When the (010) surface of Li3AsO4 [Pmn21] is calculated with r2SCAN+rVV10, the ionization potential is 6.6 eV. When the (0001) surface of CsPa3O2N4 [P-3m1] is calculated with r2SCAN+rVV10, the ionization potential is 1.4 eV. We ran r2SCAN on the (010) surface of CsAlO(TeO3) [Cmc21] and found that its ionization potential is 4.6 eV. We ran r2SCAN on a Pb₂ZrO₆(110) slab [P4₂/mnm] and found that its ionization potential is 7.4 eV.